First-principles data

| crystal | space group | case | method | remark | result |
|---|---|---|---|---|---|
| bare iridium (111) substrate | - | band of the skeletal bend at CH bonded to two C and Ir (mixed with the bend of CH bonded to two C and Ir; skeletal bend at Ir bonded to two C and 9 Ir; the highest in wavenumber of 4 such; 2 modes per cell) at the reacting site after the step RuCp2 → Ru(C5H5)* + C5H5*, 1.0 nm² per periodic cell | r2SCAN+rVV10 | not checked against measurements; the product may have lower forms | infrared band strength per cell for out-of-plane polarisation 0.0 km/mol |
| GaN | - | manganese–beryllium complex (Mn_Ga–Be_Ga), charge -1, spin 2, about Cs symmetry, nucleus: Ga with 4 N at 1.92 to 1.96 Å, 3.23 Å from the atom with the most spin, mean of 2 alike | r2SCAN on HSE06 geometries | the isotropic part lacks core polarization; in a test radical the isotropic part was over 25% off the all-electron value | ⁶⁹Ga isotropic hyperfine coupling 11.5 MHz; Ga-69 dipolar hyperfine constant A_dip (A∥ = A_iso + 2A_dip) 0.67 MHz |
| OH-terminated SiO2(101) (α-cristobalite, single silanols, 4.9 OH nm⁻²) | - | etch step (*O)SiCl3 + HCl(g) → *OH + SiCl4(g) (HCl breaking the last Si-O back bond; once the site has reacted with 2 HCl), A_cell = 1.63 nm² | HSE06-D3(BJ)//r2SCAN+rVV10 with a ωB97M-V cluster correction | not checked against measurements | binding energy of the reactant to the surface (negative if bound) -0.49 eV; ΔE_rxn with reactants and products at infinite separation 0.59 eV; ΔE_rxn from isolated reactants to adsorbed products (before desorption) 0.13 eV; desorption energy E_des of the volatile product 0.45 eV |
| gaseous NbF3(NEtMe) | - | name: (ethylmethylamido)trifluoroniobium | ωB97M-V//ωB97X-D3(BJ) | not checked against measurements | EA (adiabatic) 0.90 eV |
| cubic Y2O3 | Ia-3 | bismuth replacing yttrium, on Y bonded to 6 O at 2.28 Å on average, magnetization 0 μB per cell at charge +2 and 1 μB per cell at charge +1 | r²SCAN | one charge is never the lowest (negative U); the host also self-traps holes; such energies were too low in their lab check | vertical PL energy, valence band hole captured by the defect at q = +1 0.05 eV; vertical absorption energy for exciting a valence band electron to the defect at charge +2 2.42 eV |
| monoclinic HfO2 | P2_1/c | vacancy–lutetium complex (v_O–Lu_Hf), on O bonded to 3 Hf at 2.08 Å on average, magnetization 1 μB per cell at charge 0 and 0 μB per cell at charge -1 | r²SCAN | such energies were too low in their lab check | vertical excitation energy from the defect level to the CBM, initial charge state -1 1.71 eV |
| a Si vacancy with added H near the interface of SiO2 on Si(001) (model 3) | - | 3.4 Å into the Si from interface 1 | HSE | one site in one model; includes a wider rearrangement of the stack; its rebonding leaves an atom further out short of a bond; this method missed its lab check | E(+1/0) − E_V, with E_V of Si 0.23 eV; E(0/-1) − E_V, with E_V of Si 0.73 eV |
| NH3-assisted hydrolysis of the Si-O bond in Si(OH)3-OB(OH)2 (a borosilicate glass cluster model) in aqueous solution | - | 1 M etchant, 3 more waters treated explicitly, associative channel | ωB97M-V/C-PCM//B3LYP-D4 | this method missed its lab check | G_rel of the reactant complex (RC) at 25 °C, with the infinitely separated reactants set to zero 11.4 kJ/mol; ΔG_TS1 referenced to the separate reactants (Si–O bond making and H transfer, T = 25 °C) 47.7 kJ/mol; Gibbs free energy of the intermediate (adduct) relative to the separated reactants at 25 °C 32.5 kJ/mol; free energy of the second transition state (Si–O bond breaking) relative to the isolated reactants at 25 °C 55.7 kJ/mol; Gibbs free energy change from the separated reactants to the product complex at 25 °C 19.4 kJ/mol |
| amorphous In-Zn-O with In:Zn = 1:2 | - | O atom (bonded to 2 In and 2 Zn; 3.10 Å from the defect) at interstitial H (charge +1; as a hydroxyl; nearest metals Zn at 2.5 Å, Zn at 2.6 Å, Zn at 2.6 Å, Zn at 2.7 Å and Zn at 2.9 Å) | LAK on r2SCAN geometries | such values missed their lab check; a learned potential made the glass | ¹⁷O quadrupolar coupling constant C_Q 1.44 MHz |
| bare β-Si3N4(10-10) | - | Cl atom (in Cl2Zr; bonded to Zr, and to Si of the surface) of reacted ZrCl4 (split into Cl2Zr (on N and Si) and 2 × Cl (on Si)), coverage 0.76 per nm² | HSE06 ΔSCF on r2SCAN+rVV10 geometries | not checked against measurements; other products may be lower | Cl 2p3/2 core-level shift (CLS) from the line of Cl bound to Zr in gas-phase ZrCl4 0.60 eV |
| the aqueous cleavage of the Si-O bond of Si(C2H5)(CH3)2-OSiH3 (a cluster model of a silylated oxide or low-k film) by OH⁻ | - | 3 further explicit waters, etchant at 1 mol/L, associative path | PBE0-D3(BJ)/SMD//B3LYP-D4 | this method missed its lab check; the change with temperature is unreliable | log10(k_Eyring/s⁻¹) per bond at 80 °C with 1 mol/L etchant -0.5 |
| NbC | Fm-3m | vacancy-mediated bismuth diffusion, substituting for Nb, as a complex with a vacant Nb site | r²SCAN | this method missed its lab check; an upper bound | activation energy of diffusion at a fixed vacancy concentration 3.49 eV |
| O interstitial near the amorphous HfO2/amorphous InGaZn4O7 interface | - | 2.4 Å from interface 1 in a-HfO2, coordinated by 3 Hf and 1 O in the +2 charge state and by 4 Hf in the -2 charge state | HSE | one site in one model; the defect moves or rebonds away from this site | net spin magnetic moment in charge state 0 0.00 μB; distance from the O atom to its nearest bonded neighbor, Hf, in the 0 charge state 2.070 Å; Q(O) from IAO analysis, charge state 0 -0.79 e |
| amorphous 3:2:1 indium-gallium-zinc oxide | - | O atom (neighbours Ga at 1.90 Å (which has 5 O), In at 2.10 Å (6 O), In at 2.15 Å (6 O)), no defects, quench #3, broadening = 1 eV, energy calibrated to expt. ZnO peak | r2SCAN with half a core hole | not checked against measurements; a learned potential made the glass | σ_peak (O K-edge absorption, 1st of 2 peaks) 0.92 Mb; cross section at the 2nd of 2 maxima in the O K-edge NEXAFS 0.99 Mb |
| a bilayer of GaSe-type Ga2SSe (S-Ga-Ga-Se from the bottom) on GaSe-type Ga2SSe (Se-Ga-Ga-S from the bottom) sliding from AbbA BccB to AbbA CaaC stacking | - | sites lettered from the bottom, anions in capitals | r2SCAN+rVV10 | this method missed its lab check | shear domain wall width (Frenkel-Kontorova model) 4.22 nm |
| transition state for H penetration into the Si-terminated Mo3Si(110) surface | - | θ_H = 10.3 nm⁻² (7 atoms/cell), least-bound adatom between its lowest on-surface minimum and its lowest subsurface minimum at depth ≤ 2.15 Å, rest of the adlayer still adsorbed | rev-vdW-DF2 | - | H vibrational frequency (lower of two transverse modes, frozen lattice) 871 1/cm; wavenumber ν̃ of the higher of two localised H modes across the path in a static lattice 1839 1/cm |
| 2H-WSe2 | - | strontium replacing tungsten | HSE | a further charge may be stable; a charge may not be stable | lowest charge state that is stable -2 e |
| c-BN | - | hydrogen–carbon complex (H_i–C_B), charge state 0, C_3v symmetry | r²SCAN | - | bond length r(C–H) in the defect centre 1.073 Å; total spin moment m_spin 0 μB |
| vacant O site in amorphous In–Sn oxide (In:Sn = 5:1) | - | averaged over sites, Fermi level at E_C, chemical potential from ½O2 | r²SCAN | a learned potential made the glass; not checked against measurements; some of its traps are shallow in r2SCAN, and may ionise in a larger cell; at some sites another trap is over 1 eV lower | formation energy at charge 0 3.51 eV |
| SiH2Cl adsorbed on Si-terminated CoSi2(111) precovered with 2.7 Me-amd per nm² | - | 1.49 nm² cell, Me-amd: N,N'-dimethylacetamidinate | rev-vdW-DF2 | the layer has a lower arrangement that the search missed | net Bader charge of the adsorbate -0.26 e; work function change upon adsorption, ΔΦ 0.51 eV; harmonic ν_max of the adsorbate 2112 1/cm |
| AlN | - | calcium–boron complex (Ca_Al–B_Al), charge -1, Cs symmetry, local vibrational mode: the highest of 3, mainly a stretch of N-B | r²SCAN | - | wave number within the harmonic approximation 1110 1/cm; harmonic vibrational frequency with the defect's ¹¹B replaced by ¹⁰B 1143 1/cm; harmonic LVM frequency for ¹⁵N instead of ¹⁴N at one nitrogen located 1.45 Å from the defect boron 1097 1/cm |
| Ru2Al3 | I4/mmm | vacancy-mediated zinc diffusion, substituting for Al, as a complex with a vacant Al site | optB86b-vdW on r2SCAN geometries | the same calculation in r2SCAN missed its lab check; an upper bound | activation energy of diffusion at a fixed vacancy concentration 0.80 eV |
| organosilica glass (SiCOH) with Si:CH3 = 3:1 (model composition Si30C10O55H30) | - | reaction Si-CH3 + H2S → Si-SH + CH4 of one molecule with one Si-CH3 bond, at one 1.84 Å Si–C linkage selected for a low-energy final state, target Si bonded to 3 O and 1 C, leaving C to 3 H and 1 Si, with Si–C–X angles of 110°, 111° and 112° | PBE0-D3(BJ) on r2SCAN+rVV10 geometries | barely checked against measurements; the glass is a bond-switching model; probably about 0.2 eV too low, to judge by coupled cluster on molecules | reaction barrier measured from the free molecule and the empty glass 2.24 eV; activation energy relative to the molecule's lowest-energy state next to the bond 2.72 eV |
| a free-standing (011) film of 8 cation layers cut from polar orthorhombic (Pca21) Hf0.5Zr0.5O2 | - | polar axis c, Hf and Zr in alternate planes, with 2 H2O taken up on each face per 37 Å² cell | r2SCAN+rVV10 | not checked against measurements; the bare film is only metastable; it may have no barrier to the lower form; sensitive to the arrangement of H; only metastable | ΔIP vs. bare film (bulk VBM reference, mean of both surfaces) -0.38 eV |
| tungsten-doped 2H-MoS2 (P63/mmc) at a doping level of 7.7×10²⁰ atoms/cm³ (4.17% Mo-site substitution) | - | bulk layered material, ordered neutral dopants, lattice constants fixed at pristine r2SCAN+rVV10 values, SOC neglected | TASK on r2SCAN+rVV10 geometries | not checked against measurements | host-core-aligned shift of the valence band maximum (VBM) with doping 0.002 eV; retained spectral weight at the valence band maximum (VBM) 100 %; VBM weight on W 2.0 %; shift of the conduction band minimum on doping, referenced to the host atomic cores 0.010 eV; CBM spectral weight 88 %; CBM weight on W 1.2 % |
| CdTe (F-43m) with Cu on 6.25% of the Cd sites (9.0×10²⁰ cm⁻³) | - | periodic array of neutral dopants, at the undoped r2SCAN+rVV10 lattice, no spin-orbit coupling | LAK on r2SCAN geometries | the same calculation in HSE06 missed its lab check | calculated hole-induced band gap change in the pristine host (jellium model, equal carrier density) 0.014 eV; blue shift of the absorption edge of the undoped host at the same hole concentration in jellium 0.385 eV; m*_h,opt of the undoped host at matched carrier density with jellium compensation 0.649 m_0; unscreened plasmon energy of the undoped host at matched hole density in a homogeneous neutralizing background 1.39 eV |
| gaseous MnH(CO)3 | - | name: tricarbonylhydridomanganese | r2SCAN-D4//ωB97X-D3(BJ) | not checked against measurements; a ground state's spin is unsure; this method's vertical and adiabatic electronic energies are in an impossible order, so at least one is poor | first vertical ionization energy 7.99 eV; adiabatic ionization energy (AIE) 8.10 eV |
| reaction Al(iPr-amd)Cl* → Al(iPr-amd)* + Cl* on Al-terminated Ni2Al3(10-11) | - | iPr-amd: N,N'-diisopropylacetamidinate | RPBE//rev-vdW-DF2 | this method puts whole depositions too far uphill | reaction energy at infinite separation of the adsorbed species 0.18 eV |
| amorphous In-Ga-O with In:Ga = 2:1 | - | In atom (with a share of the trapped electrons; neighbours O at 2.10, 2.21, 2.24, 2.29 and 2.37 Å; nearest metal Ga at 3.10 Å; 2.06 Å from the defect) at an O vacancy (charge 0; the missing O was bonded to 2 In and 1 Ga; nearest metals In at 1.9 Å, In at 2.1 Å, Ga at 2.2 Å, In at 3.6 Å and In at 3.6 Å) | r2SCAN ΔSCF | not checked against measurements; a learned potential made the glass; it may ionize in a larger cell | E_B(In 3d) − ⟨E_B(In 3d, defect-free film)⟩ -0.20 eV |
| MFM capacitor at 0 V (ferroelectric: Pca21 Hf0.5Zr0.5O2 (111), both electrodes: Ir (111)) | - | 6 cation planes thick, ordered alloy, fcc Ir strained to fit the film, abrupt single-domain model, polarization counted from cubic fluorite, with 1/2 F added for each outermost cation at its top interface, at the top electrode | LDA on r2SCAN+rVV10 geometries | the same calculation in r2SCAN+rVV10 missed its lab check; includes any change in the interface's bonding | n-type SBH difference between polarization states (away from minus toward the electrode) -0.10 eV |
| otherwise clean InN(10-10) | - | reaction NH3(g) + H* → NH2* + H2(g) (exchange with a surface group; the molecule's H atom bonds to the surface group's H atom, and the rest of the molecule stays on the surface) at a surface In atom, 1.61 nm² cell | RPBE//r2SCAN+rVV10 | not checked against measurements | binding energy before reaction (negative if bound) -0.94 eV; energy of the separated products relative to the separated reactants -0.06 eV; energy of reaction from isolated reactants to adsorbed products, before any product desorbs -0.01 eV; desorption energy of the gas-phase product -0.05 eV |
| ZnO | - | vacancy–nitrogen complex (v_O–N_O), charge +2, Cs symmetry, local vibrational mode: the only one | r²SCAN | its lab check passed, but had no case like this | wave number within the harmonic approximation 665 1/cm; harmonic frequency ω with nitrogen-15 substituted for the defect's nitrogen-14 atom 646 1/cm |